{"compound": "amorphous SiO2 with 4.1 OH per nm²", "system": "band of the O-H stretch of hydrogen-bonded OH bonded to Si (the 2nd highest in wavenumber of 3 such; one mode per cell) at the reacting site after the step O-H* + SiMe3(NC4H8) → O-SiMe2(NC4H8)* + CH4, 1.5 nm² cell", "method": "r2SCAN+rVV10", "remark": "such values missed their lab check in r2SCAN+rVV10; one small patch, and a learned potential made the glass; the product may have lower forms; rough for a hydrogen-bonded group", "anharmonic wavenumber estimated from a Morse potential [cm-1]": 3086}